DFT results

Q: What does r2SCAN with spin–orbit coupling give for holes in the valence band of CsSn₂Cl₅ in #140?
A: The S at carrier concentration 1e+18 cm⁻³ and T = 600 K is 756 uV/K, the S at carrier concentration 1e+19 cm⁻³ and T = 600 K is 557 uV/K, the S at carrier concentration 1e+20 cm⁻³ and T = 600 K is 359 uV/K and the S at carrier concentration 1e+21 cm⁻³ and T = 600 K is 164 uV/K.

Q: What does r2SCAN with spin–orbit coupling give for holes in the valence band of SrBr₂ in #62?
A: The S at carrier concentration 1e+18 cm⁻³ and T = 600 K is 744 uV/K, the S at carrier concentration 1e+19 cm⁻³ and T = 600 K is 546 uV/K, the S at carrier concentration 1e+20 cm⁻³ and T = 600 K is 350 uV/K and the S at carrier concentration 1e+21 cm⁻³ and T = 600 K is 164 uV/K.

Task: estimate the HSE06 with spin–orbit coupling result for electron transport in K₂AgP in #63.
Answer: S at carrier concentration 1e+18 cm⁻³ and T = 600 K -492 uV/K, S at carrier concentration 1e+19 cm⁻³ and T = 600 K -297 uV/K, S at carrier concentration 1e+20 cm⁻³ and T = 600 K -128 uV/K and S at carrier concentration 1e+21 cm⁻³ and T = 600 K -58 uV/K

Task: estimate the r2SCAN with spin–orbit coupling result for electrons in La2BiO5 in P21/c (remark: The undoped crystal's own electrons and holes change the coefficient by 10 μV/K or more up to 10²⁰ per cm³ at 300 K, up to 10²⁰ at 600 K and up to 10²¹ at 900 K, and the second set's often at heavier doping and lower temperature too. Those values hang on the gap, and on giving electrons and holes the same relaxation time. r2SCAN usually makes a gap too narrow. HSE06 gives these bands a gap of 0.11 eV).
Answer: S at carrier concentration 1e+18 cm⁻³ and T = 600 K -5 uV/K, S at carrier concentration 1e+19 cm⁻³ and T = 600 K -9 uV/K, S at carrier concentration 1e+20 cm⁻³ and T = 600 K -47 uV/K and S at carrier concentration 1e+21 cm⁻³ and T = 600 K -72 uV/K